Computed values

Zr3C2 (P63/mmc), at 2 GPa / LDA / DOS near E_F (about ±0.2 eV): 0.212 states/eV per atom
B2 PdCu / PBEsol (remark: doubtful) / DOS near E_F (about ±0.2 eV): 0.715 states/eV per atom
HfTiNbN3 (P3m1), -2.4% (0001) biaxial strain, out-of-plane dimension fixed / r²SCAN / DOS near E_F (about ±0.2 eV): 0.380 states/eV per atom
Zn6P3As (R-3m) / r2SCAN+D4 / DOS near E_F (about ±0.2 eV): 0.103 states/eV per atom
Fe4Pd (I4/mmm), on the lattice of Fe4Ni / PBEsol / DOS near E_F (about ±0.2 eV): 0.929 states/eV per atom / spin polarisation in the vicinity of the Fermi level: -4.83 % / maximum site-projected spin moment: 2.528 Bohr magnetons
HfTiB2 (P2_1/m), (001) in-plane biaxial strain of -1% / LDA / DOS near E_F (about ±0.2 eV): 0.515 states/eV per atom / strain energy E_s: 3.450 meV atom⁻¹ / direction-averaged in-plane stress σ_ip (positive for tension): -5.049 GPa
CoZnOTe (R3m), (0001) in-plane biaxial strain of +1% / PBE / DOS near E_F (about ±0.2 eV): 0.528 states/eV per atom / average band velocity magnitude at E_F: 2.308 10⁵ m/s / strain energy E_s: 1.498 meV atom⁻¹ / direction-averaged in-plane stress σ_ip (positive for tension): 1.444 GPa
TiPtS2Se2 (P-3m1), (0001) in-plane biaxial strain of +1% / rev-vdW-DF2 (remark: doubtful) / DOS near E_F (about ±0.2 eV): 0.340 states/eV per atom
AuInO2 (P4mm) / r²SCAN / DOS near E_F (about ±0.2 eV): 0.542 states/eV per atom / average band velocity magnitude at E_F: 2.237 10⁵ m/s
CuPt2Al (P3m1), at 10 GPa / r²SCAN / DOS near E_F (about ±0.2 eV): 0.416 states/eV per atom / average band velocity magnitude at E_F: 6.145 10⁵ m/s
cobalt monosilicide (P6_3/mmc), initial structure: wurtzite / LDA / DOS near E_F (about ±0.2 eV): 0.807 states/eV per atom / ΔE (vs. P213 phase): 748.5 meV atom⁻¹
MoPd3Si4 (Pm), at 8 GPa / r2SCAN+rVV10 / DOS near E_F (about ±0.2 eV): 0.371 states/eV per atom